Simulation summary

Compound & measured & Functional & Calculated minimum vertical band gap [eV] \\
\hline
aluminum arsenide (AlAs) & smallest direct gap 3.13 eV (Gamma-Gamma) & DFT-r2SCAN & 2.636 \\